Compound & Case & Method & Remark & F passivation (binding) energy vs. interstitial F at 5.2 Å depth in amorphous SiO2, E_F − E_V = 0 in Si, positive if bound [eV] & F binding energy (positive if bound) relative to interstitial F 5.2 Å into amorphous SiO2, Fermi level at mid-gap of Si [eV] & F binding energy (positive if bound) relative to interstitial F 5.2 Å into amorphous SiO2, Fermi level at the CBM of Si [eV] \\
\hline
an O vacancy with added F near the interface of SiO2 on Si(001) (model 3) & 5.6 Å into the amorphous SiO2 from interface 1 & r2SCAN meta-GGA & one site in one model; not checked against measurements & 2.31 & 1.55 & 0.83 \\